compound & space group & system & functional & result \\
\hline
HfSbSc & P4/nmm & wavelength: 775, thickness: 10 & r2SCAN+rVV10 & smallest principal plasma frequency ħω_p 2.07 eV; second-largest principal plasma energy ħω_p as a fraction of the largest 1; 775 nm reflectivity 51 %; quasi-static Q$_{LSPR}$ (−ε$_1$/ε$_2$) at 775 nm 0.00; lightness in CIE L*a*b* colour space 71; color coordinate a* -2 \\
Cr2C & Pnnm & - & r2SCAN meta-GGA & ΔE$_f$ 0.01 eV/atom \\
LiNi$_9$O$_{10}$ & P$\bar{1}$ & - & r2SCAN meta-GGA & mass per unit volume 6.51 g/cm^3; formation energy ΔE$_{cp}$ relative to the most competing phases 11 meV atom⁻¹; cohesion energy 4.83 eV/atom; total density of states (TDOS) at E$_F$ 0.30 per eV per atom \\
GaAs3O6 & Cmc21 & - & r2SCANh & atomic volume 15.5 A^3/atom \\
baddeleyite-type NOTa & - & - & r2SCAN meta-GGA & shear elastic modulus 142 GPa; Young modulus 366 GPa \\
Cl$_6$IrTl$_3$ & P2$_1$/c & - & r2SCAN+rVV10 & magnetization M 0.00 μB/atom \\
NiSi$_3$Sm & Cmmm & - & r2SCAN meta-GGA & incompressibility 125 GPa \\
Al$_3$GaN$_4$ & Pm & - & r2SCAN meta-GGA & atomic volume 10.6 A^3/atom \\